| compound | space group | method | result |
|---|---|---|---|
| BeFrF$_{3}$ | Pnma, No. 62 | DFT (r2SCAN) | ⟨q$_{Bader}$⟩(Fr) 0.95 e; ⟨q$_{Bader}$⟩(Be) 1.78 e; ⟨q$_{Bader}$⟩(F) -0.91 e |
| SnZrCa$_{2}$N$_{4}$ | P2/m, No. 10 | DFT (r2SCAN) | hole effective mass along [010] 0.29 mₑ; m$_{h}$* along [101] 0.76 mₑ; m$_{h}$* at 2° from [10−1] 3.0 mₑ |
| BaSn$_{4}$P$_{6}$O$_{24}$ | R-3, No. 148 | DFT (r2SCAN) | bulk modulus of elasticity 64.4 GPa |
| RhRuScSi | F-43m, No. 216 | DFT (r2SCAN) | real permittivity ε′ at 633 nm 8.7; ε$_{2}$ at 633 nm 22 |
| MoNb$_{3}$Se$_{8}$ | Pm, No. 6 | hybrid DFT (HSE06) | largest absolute integrated magnetization in any Nb atomic sphere 0.57 μ_B; largest absolute integrated magnetization in any Mo atomic sphere 0.39 μ_B |
| Ni$_{8}$LaP$_{5}$ | Pmmn, No. 59 | DFT (r2SCAN) | DOS at the Fermi level 0.55 per eV per atom |
| Ni$_{2}$La$_{2}$I | P-6m2, No. 187 | r2SCAN+rVV10 | partial DOS of La 5d states at E$_{F}$ per eV and La atom 0.94; partial DOS of La 4f states at E$_{F}$ per eV and La atom 0.073; partial DOS of Ni 3d states at E$_{F}$ per eV and Ni atom 0.80; partial DOS of I 5p states at E$_{F}$ per eV and I atom 0.049 |
| CsYGeI6 | P312 | r2SCAN+rVV10 | splitting of the top two valence bands 0.41 eV |